Simulation summary

crystal & symmetry & system & method & result \\
\hline
HgSbS3 & P-1 & - & MACE-MPA-0+D3(BJ) (machine-learned potential) & Hill shear modulus 12.67 GPa; isotropic Young's modulus in the Voigt–Reuss–Hill (VRH) scheme 32.98 GPa; ν$_{VRH}$ 0.302 \\
Pb$_3$SSe$_2$ (001) & Immm & thickness t = 19.2 Å & DFT (LDA) & electron affinity χ 4.58 eV \\
PbRuO$_4$ (100) & P$\bar{4}$2$_1$m & thickness t = 7.1 Å & DFT-PBEsol & average nearest-neighbor distance 1.908 Å; film thickness (nucleus to nucleus) 7.175 Å; min. internuclear distance 1.742 Å \\
Cr$_3$NiSb$_4$ (10$\bar{1}$0) & P$\bar{3}$m1 & thickness t = 10.3 Å & DFT (LDA) & calculated band gap E$_g$ 0.00 eV \\